| Compound | Case | Method | Remark | Work function φ [eV] |
|---|---|---|---|---|
| Nb2Te3Se | sheet | LDA | doubtful | 5.00 |
| TaMoSe4 | sheet | r2SCAN+rVV10 | - | 5.62 |
| WHfS3Se | atomically thin sheet, on the lattice of WMoS3Se | LDA | doubtful | 6.08 |
| WPt2S6 | atomically thin sheet | PBEsol | - | 4.99 |
| ordered ReS0.5Se1.5 | atomically thin sheet | PBE | doubtful | 4.10 |
| FeSe | sheet, +1.6% biaxial strain in its plane | PBEsol | doubtful | 4.42 |
| TiSTe | sheet, -1.5% uniaxial strain in its plane, at right angles to a shortest lattice vector | revPBE | - | 4.96 |
| NbMoSe4 | atomically thin sheet, +1.5% biaxial strain in its plane | PBE | - | 5.53 |
| Ta2W2MoS10 | atomically thin sheet | vdW-DF-cx | - | 5.87 |
| AlCrP2S6 | atomically thin sheet | LDA | - | 4.39 |
| TaTiS4 | sheet | PBEsol | - | 6.01 |
| VS2 | atomically thin sheet | LDA | - | 5.67 |